First-principles data

a-SiO2 with an OH site density of 4.1 sites/nm², reaction [C4H7O2]* + Ru(EtCp)2 → EtCp* + [C4H7O2]Ru(EtCp) (Ru(EtCp)2 = bis(ethylcyclopentadienyl)ruthenium) at a full inhibitor layer of butanoic acid (bound by nPrCOOH + OH* → C4H7O2* + H2O; 3.4 per nm²), 1.45 nm² cell
functional: r2SCAN+rVV10
remark: not checked against measurements; one patch of a glass that a learned potential made; the by-product is still bonded; the slab has a lower form
energy of the byproduct-bound intermediate relative to the separated reactants: 2.17 eV

bare TiN(100), reaction [C5H7O2]* + Ru(EtCp)(dmpd) → dmpd* + [C5H7O2]Ru(EtCp)* (Ru(EtCp)(dmpd) = (2,4-dimethylpentadienyl)(ethylcyclopentadienyl)ruthenium) at a full inhibitor layer of acetylacetone (enol) (bound by Hacac → C5H7O2* + ½ H2; 3.4 per nm²), less one molecule per cell,, 1.78 nm² cell, gas at 10 Pa
functional: transition-state theory on rev-vdW-DF2//r2SCAN+rVV10
remark: not checked against measurements; a structure isn't fully relaxed; from a constrained structure, not a true saddle; its electronic state is in doubt; the final products' energy is unknown; with estimated vibrations
lg(r_net / s⁻¹) per site, competing pathways excluded, T = 150 °C: -61.3
lg(r_net / s⁻¹) per site, competing pathways excluded, T = 250 °C: -49.8
lg(r_net / s⁻¹) per site, competing pathways excluded, T = 350 °C: -42.1

Si-terminated hexagonal MoSi2(10-11) with adsorbed CHCHCH
functional: rev-vdW-DF2
closest C(ads)–Si(surf) contact: 1.86 angstrom
closest C(ads)–Mo(surf) contact: 2.38 angstrom
max. C-H bond length (adsorbate): 1.10 angstrom
r_max(C–C), adsorbate-internal bonds: 1.44 angstrom

non-crystalline Al2O3 layer over a non-crystalline In3GaZn2O8 underlayer, Zn atom (bonded to 2 O at 1.92 to 2.04 Å and 1 In at 2.60 Å; 1.5 Å from the defect's centre; 2.5 Å into the amorphous In3GaZn2O8 from the interface) at an O vacancy (charge 0; 2.8 Å into the amorphous In3GaZn2O8 from the interface) in a stack
functional: HSE06 ΔSCF
remark: atoms' shifts narrowly missed their lab check; one small model of the interface; includes a wider rearrangement of the stack
change in the same atom's Zn 2p binding energy on introducing the defect: -0.03 eV

amorphous oxide of In and Ga in the atomic ratio 1:2, O atom (bonded to 2 In and 1 Ga; 2.54 Å from the defect) at an O vacancy holding two H (charge 0; as two H on metals; the missing O was bonded to 1 In and 2 Ga; nearest metals Ga at 1.9 Å, In at 2.4 Å, In at 3.1 Å, Ga at 3.3 Å and Ga at 3.4 Å)
functional: LAK on r2SCAN geometries
remark: such values missed their lab check; a learned potential made the glass; includes a lasting rearrangement of the glass
¹⁷O quadrupole coupling constant (C_Q): 3.46 MHz

surface reaction of acac ligands with adsorbed N2H4 to adsorbed Hacac and NH2NH on Mo(321), Hacac: acetylacetone (enol), acac: acetylacetonate
functional: r2SCAN+rVV10//rev-vdW-DF2
remark: not checked against measurements
energy of reaction with all species adsorbed separately: 0.12 eV

monoclinic ZrO2, hydrogen at an interstitial site, net spin 1 μB at charge 0 and 0 μB at charge -1, in a metastable form at charge 0
functional: HSE
remark: one charge is never the lowest (negative U); such barriers missed their lab check, and real ones can be far lower
classical barrier for electron capture at charge state 0 (configuration-coordinate diagram): 0.13 eV
Marcus activation energy for electron capture by the defect in charge state 0: 0.14 eV

zirconium-doped HfO2, monoclinic P21/c polymorph, 75% cation-site doping, stress-free, one quasi-random Zr24Hf8O64 cell
functional: DFT-LDA
remark: not checked against measurements
mean high-frequency relative permittivity: 5.22